polar orthorhombic (Pca21) Hf₀.₅Zr₀.₅O₂ with Y on 6.25% of the cation sites and compensating vacancies on 1.56% of the O sites, (111) film, in-plane biaxial strain 0%, a single quasi-random Hf₁₅Zr₁₅Y₂O₆₃ configuration | r2SCAN+rVV10 | mean Bader charge of Y: 2.24 e | mean Bader charge of Hf: 2.73 e | mean Bader charge of Zr: 2.69 e | mean Bader charge of O: -1.36 e